Calculated properties

| compound | space group | system | method | result |
|---|---|---|---|---|
| cubic diamond (C) | - | Al<sub>C</sub>–C<sub>i</sub> pair, charge 0, spin 1/2, about C1 symmetry, nucleus: C with 4 C at 1.33 to 1.48 Å, part of the defect, 1.33 Å from the atom with the most spin | PBEsol on HSE06 geometries | ¹³C Fermi contact term a -17.3 MHz; anisotropic ¹³C HFC A<sub>aniso</sub> (A∥ = A<sub>iso</sub> + 2A_aniso) -2.84 MHz; spin density integrated over the atom's Voronoi cell 0.013 electrons |
| 4H-SiC | P6<sub>3</sub>mc | Al<sub>Si</sub>–C<sub>Si</sub> pair, 4H polytype, charge 0, spin 1/2, on the quasi-cubic site of Si and the quasi-cubic site of Si, about C1 symmetry, nucleus: C with 1 C at 1.59 Å, 2 Si at 1.94 Å and 1 Al at 2.16 Å, with the most spin | DFT-HSE06 | ¹³C Fermi contact term a 44.2 MHz; anisotropic ¹³C HFC A<sub>aniso</sub> (A∥ = A<sub>iso</sub> + 2A_aniso) 40.2 MHz; spin density integrated over the atom's Voronoi cell 0.414 electrons; s-orbital spin population in the atom's PAW sphere 0.014 electrons; atomic p spin population ρ<sub>p</sub> (PAW sphere) 0.226 electrons |